Calculated properties

ωB97M-V/SMD//B3LYP-D4 with no outer waters predicts that [In(HPO₄)(H₂O)₅]+ in water (octahedral, singlet, ligand bound by 1 phosphoryl O, protonated at phosphoryl O; ligand, in any protonation state: phosphate) has a Wiberg bond order from In to the ligand's phosphoryl O of 0.47, an In–Ow Wiberg bond index (min) of 0.31 and a highest WBI among the In–H2O bonds of 0.32.
ωB97M-V/SMD//B3LYP-D4 with no outer waters predicts that aqueous [In(H2P2O7)(H2O)5]⁺ (octahedral, singlet, ligand bound by 1 phosphoryl O, protonated at phosphoryl O ×2; ligand, in any protonation state: pyrophosphate) has a Wiberg bond order from In to the ligand's phosphoryl O of 0.43, an In–Ow Wiberg bond index (min) of 0.30 and a highest WBI among the In–H2O bonds of 0.34.